DFT results

[RPBE at r2SCAN's lattice] ferroelectric orthorhombic HfO2, N_O-Mg_Hf associate, charge +3, at a 3-fold site of O, C1 symmetry, local vibrational mode: the highest of 3 (remark: its lab check passed, but had no case like this): harmonic vibrational frequency = 1232 1/cm
[r2SCAN molecular dynamics] self-supported h-BN sheet one atomic layer thick, recoil ejection of N from the surface, kick 25° from the outward normal at a random open azimuth to the N atom, which has 3 N-B bonds to the surface and is outermost, 4.06 nm² cell at 0 K, one trajectory after a recoil of 20.71 eV: atomic-sphere magnetic moment of the N at t = 3.8 fs = 0.00 μB, atomic-sphere magnetic moment of the N at t = 7.41 fs = 0.00 μB, atomic-sphere magnetic moment of the N at t = 10.92 fs = 0.00 μB, atomic-sphere magnetic moment of the N at t = 16.1 fs = 1.08 μB, atomic-sphere magnetic moment of the N at t = 22.26 fs = 1.26 μB, atomic-sphere magnetic moment of the N at t = 29.6 fs = 1.51 μB
[ωB97X-D3(BJ)] vapour-phase abstraction Al(CH3CH(CH3)O)(CH3)2 + CF3 → Al(CH3CH(CH2)O)(CH3)2 + CHF3: ΔS of reaction at 1 bar and 298 K = -4.6 J/(mol K), zero-point vibrational energy contribution to the heat of reaction = -4.4 kJ mol⁻¹
[PBEsol on HSE06 geometries] 3C-SiC, W_Si, 3C polytype, charge +1, spin 1/2, about D2d symmetry (remark: not a gapped ground state in this method): total spin population on the C atoms = 0.19 electrons, total spin population on the Si atoms = 0.29 electrons, total spin population on the W atoms = 0.52 electrons